DFT results

β-Ge3N4 (P63/m), S substituting for N (site 1 of 2), 1 in 16 by HSEsol (remark: doubtful) -> net magnetic moment of the simulation cell (spin only) 0.000 Bohr magnetons, largest atomic spin magnetic moment 0.000 Bohr magnetons
Ba3Sr3GaBiO2 (#115), neutral Ba vacancy (14-fold site), 30-atom cell, from the pure elements by PET-OMat-S (machine-learned potential) -> E_form 0.42 eV
hexagonal WN (11-20) surface (#187), 5.7 Å film by GGA-PBEsol -> specific surface energy 2.02 J/m2
ordered Hf0.75Ti0.25N (#221), neutral Ti-on-Hf antisite defect, 32-atom cell, from the pure elements by SevenNet-l3i5 (machine-learned potential) -> E_form 0.17 eV